{"formula": "Sc2GeO5", "sg": "C2/c", "xc": "HSE", "calculated E_g^dir [eV]": 6.16}
{"formula": "Al3Ti2Hf3", "sg": "R-3m", "xc": "r²SCAN", "modulus of rigidity [GPa]": 47, "modulus of elasticity in tension [GPa]": 123}
{"formula": "TiSi2O6", "sg": "C2/c", "xc": "r²SCAN", "calculated E_g^dir [eV]": 3.91}
{"formula": "K2GeSe3", "sg": "P-1", "xc": "HSE", "calculated band gap [eV]": 2.7}
{"formula": "Sc2SrS4", "sg": "Pnma", "xc": "Boltzmann equation in r2SCAN+rVV10", "off-diagonal share of the lattice thermal conductivity at 300 K from r2SCAN Boltzmann transport [%]": 7.57, "lattice thermal conductivity anisotropy ratio κ_max/κ_min at 300 K (BTE, r2SCAN)": 2.16, "lattice thermal conductivity along the least conductive direction at 300 K (BTE, r2SCAN) [W/m·K]": 3.01, "r2SCAN BTE mode-averaged phonon linewidth normalized by frequency at 300 K [%]": 1.27, "average κ_L at 300 K (BTE, r2SCAN) [W/m·K]": 4.21}
{"formula": "Fe5Ga2Si", "sg": "R-3m", "xc": "GGA-PBEsol", "incompressibility [GPa]": 202}
{"formula": "Sn2SiTe6", "sg": "C2/c", "case": "temperature: 600, bands: hse06, carriers: holes, doping: 19", "xc": "AMSET without the carriers' screening of phonons (r2SCAN's bands fitted to HSE06's, without spin-orbit coupling)", "inverse hole lifetime due to polar phonons in the impurity-free crystal at 600 K [per ps]": 190.6, "AMSET electrical conductivity at 600 K for a hole concentration of 10¹⁹ cm⁻³ [S/cm]": 5, "Seebeck coefficient calculated with AMSET at 600 K and a hole concentration of 10¹⁹ cm⁻³ [μV K⁻¹]": 506}
{"formula": "Ti4HfN4", "sg": "I4/m", "xc": "r2SCAN, with independent particles", "Im(ñ) of the film at 365 nm": 2.02, "thin-film refractive index (n) at λ = 365 nm": 1.49}